Calculated properties

α-cristobalite SiO2(101) with 4.9 single silanols per nm², band of the torsion of OH2 bonded to La (mixed with the rock of OH2 bonded to La; one mode per cell) at the reacting site after the step La-O-H* + Hf(NMe2)4 → La-O-Hf(NMe2)3* + HNMe2 (earlier: LaCp3 binds at O-H and loses Cp as CpH, then H2O replaces the grafted group's Cp with OH, releasing CpH (twice)), 1.6 nm² cell; PBEsol (remark: such values missed their lab check in r2SCAN+rVV10; another conformer than in r2SCAN+rVV10; other bonds also changed, which the equation doesn't show; the product may have lower forms); ω_harm: 526 cm⁻¹